DFT results

[HSE06 at r2SCAN's lattice] zinc monoxide (ZnO), (Cu_Zn + F_O) complex, charge +1, Cs symmetry, local vibrational mode: the highest of 2, in a phonon gap (remark: its lab check passed, but had no case like this): ω_harm = 288 cm-1
[B2GP-PLYP-D3(BJ)//ωB97X-D3(BJ)] dissociative attachment process e + (CF3CO)2O → F + CF3C(O)OC(O)CF2⁻ in the gas phase, parent molecule: trifluoroacetic anhydride (remark: not checked against measurements): E_th (thermochemical, 0 K) = 2.18 eV
[DFT-PBEsol] 5-atom indium cluster on oxygen-covered Ru(0001) (1/4 monolayer, hcp hollows, 2×2), unreacted with the surface (remark: the same calculation in r2SCAN+rVV10 missed its lab check): energy of the heaped or upright form less the flat-lying form = 0.69 eV
[B3LYP-D4/C-PCM] the second transition state in the aqueous cleavage of the Si-N bond of SiF3-NHSiH3 (a cluster model of silicon nitride) by HF2⁻ with NH4⁺, 3 further explicit waters, etchant at 1 mol/L, its parts already together, associative path; at this point: 2 H transfers: Si–N distance to the leaving group = 1.781 Å, abs(ν_imag) = 997 cm-1
[r2SCAN + transition-state theory] hydrogen interstitial (H_i) in a-In-Ga-Zn-O with In:Ga:Zn = 2:1:3, 162-atom sample no. 5 (remark: a learned potential made the glass; not checked against measurements): kinetic isotope effect for diffusion, D_H/D_D, at 100 °C = 1.7, kinetic isotope effect for diffusion, D_H/D_D, at 200 °C = 1.7, kinetic isotope effect for diffusion, D_H/D_D, at 300 °C = 1.6, kinetic isotope effect for diffusion, D_H/D_D, at 400 °C = 1.5
[HSE06 on r2SCAN+rVV10 geometries] wurtzite AlN doped with 33.3% Sc on the cation sites, with the dopants aligned in continuous columns along the c axis, stress-free, Al32Sc16N48 cell, uniform polarization reversal through the layered hexagonal structure (remark: not checked against measurements): switching barrier E_b = 104.1 meV per formula unit
[transition-state theory on r2SCAN+rVV10] clean (110) surface of tungsten, reaction MoO2Cl2 → MoO2Cl* + Cl* at a full inhibitor layer of trimethoxy(propyl)silane (bound by Si(nPr)(OMe)3 → SiC5H13O2* + CH2O* + ½ H2; 2.0 per nm²), less one molecule per cell,, 1.48 nm² cell, gas at 10 Pa (remark: not checked against measurements; a higher saddle may lie on the way; from a constrained structure, not a true saddle; the reference layer relaxed to a lower form; with estimated vibrations): base-10 logarithm of the per-site net rate in s⁻¹ at 250 °C, assuming no competing reactions = 4.2, base-10 logarithm of the per-site net rate in s⁻¹ at 400 °C, assuming no competing reactions = 4.2, base-10 logarithm of the per-site net rate in s⁻¹ at 550 °C, assuming no competing reactions = 4.1
[DFT-r2SCAN] NbAs in I41md, free-standing 0.68 nm thick (112) film, 6 atomic layers, unlike faces with the top one Nb-terminated (remark: magnetic here, unlike the bulk, perhaps spuriously): interplanar spacing after geometry optimisation (planes 1 and 2 from the top, negative owing to their interchange) = -0.045 Å, optimized spacing between layers 2 and 3, counted from the top surface = 2.073 Å, optimized spacing between layers 3 and 4, counted from the top surface = 0.451 Å
[PBE0-D3(BJ)//ωB97X-D3(BJ)] the gas-phase dissociative electron attachment e⁻ + GeMe3(OtBu) → GeMe3 + OtBu⁻ (remark: not checked against measurements): E_th (thermochemical, 0 K) = 2.16 eV
[DFT-r2SCAN] amorphous In-Ga-Zn oxide (In:Ga:Zn = 2:1:1), O atom (bonded to 2 In and 1 Ga; 2.58 Å from the defect) at interstitial H (charge -1; as H on metal; nearest metals Ga at 1.8 Å, In at 2.1 Å, Zn at 2.6 Å, Zn at 2.7 Å and In at 3.0 Å) (remark: not checked against measurements; a learned potential made the glass; usually not the lowest form at this charge; without the cell's charged background, about 0.2 eV higher per unit of positive charge; with the core hole its sign may differ): O 1s XPS binding energy shift (initial-state approximation) referenced to the mean of all O sites in the defect-free film = -0.43 eV, ΔE_B(O 1s, initial state) with respect to the same site in the defect-free cell = -0.30 eV
[r2SCAN-D4/SMD//B3LYP-D4] H2SO4-promoted aqueous-phase hydrolysis of the Si-O linkage in the Si(OH)3-OSi(OH)3 cluster representing SiO2, 3 further explicit waters, etchant at 1 mol/L, its parts already together, associative path (remark: this method missed its lab check; in ωB97M-V/SMD it lies below a neighboring minimum, so is no barrier from that side): relative Gibbs energy of TS1 (Si-O formation, 25 °C, separated reactants taken as zero) = 49.9 kJ/mol
[LDA on rescaled PBEsol geometries] copper (Cu) in No. 225, step edge parallel to [1-10] between (110) terraces, unreconstructed, one layer high (remark: not checked against measurements; not converged with the slab's thickness or the k-mesh; not resolved from the numerical error): step interaction parameter A (E_int/L = A/w² for step length L and terrace width w) = 110 meV Å